DFT results

Pb3CdSeTe3 (Pmmm), -3.6% uniaxial strain along [010] | PBEsol | maximum distance from Pb to its first-shell neighbors: 3.230 Å | ⟨ε_⊥⟩: 0.267 %
W2CrO9 (Cmmm, #65), using the W2MoO9 cell parameters | PBE (remark: doubtful) | electronic DOS in a window of about ±0.4 eV centered on the Fermi energy: 0.279 states/eV per atom